Simulation summary

Crystal	Symmetry	Case	Theory	Remark	Surface energy γ [J/m²]	lab value
CoAuSi2	Pmn21	(010) surface, 5.5 Å film	DFT-PBE	-	1.25	-
CN2Ti3	P-3m1	(10-10)-oriented surface, 5.2 Å film	DFT-PBEsol	-	3.38	-
AuCuSn2	Pnnm	(001)-oriented surface, 8.8 Å film	MACE-MPA-0 (machine-learned potential)	-	0.62	-
wurtzite AlN	P63mc	(10-10) surface, 8.1 Å film	PET-OMAD-S (machine-learned potential)	-	2.23	-
K2S	Fm-3m	(111) surface, 8.6 Å film	DFT-PBEsol	doubtful: it includes the strain energy of another functional's geometry	0.20	-
Ni2Pt	Immm	(001)-oriented surface, 11.6 Å film	DFT-PBEsol	-	2.36	-
GaIn2N3	P3m1	(11-20)-oriented surface, 5.1 Å film	DFT-PBE	doubtful: it includes the strain energy of another functional's geometry	1.38	-
pyrite-type Se2Zn	-	(110)-oriented surface, 6.6 Å film	DFT-PBEsol	-	0.50	-
PdAg3	P-6m2	(11-20) surface, 7.1 Å film	PET-MAD-S 1.6 (machine-learned potential)	-	1.24	-
As2BaCu2	I4/mmm	(101)-oriented surface, 3.9 Å film	PBE+D3(BJ)	doubtful: it includes the strain energy of another functional's geometry	0.97	-
CN2Ta3	Imm2	(010)-oriented surface, 4.5 Å film	DFT-r2SCAN	doubtful: it includes the strain energy of another functional's geometry	3.75	-
O2Si	C2221	(110)-oriented surface, 12.9 Å film	DFT (LDA)	-	1.84	O2Si (amorphous): mean surface energy 0.26 J/m² (296 K, total surface energy (enthalpy), heat of solution)
Co2FeSi6	P-3m1	(10-10)-oriented surface, 9.8 Å film	PET-OMat-S (machine-learned potential)	-	1.69	-
PdAu4	C2/m	(001) surface, 12.0 Å film	DFT-PBEsol	-	1.27	-
GeNi2Si	Pmn21	(010)-oriented surface, 10.7 Å film	PET-OMat-S (machine-learned potential)	-	1.54	-
BiSbTe	P3m1	(11-20)-oriented surface, 8.8 Å film	DFT-PBEsol	-	0.44	-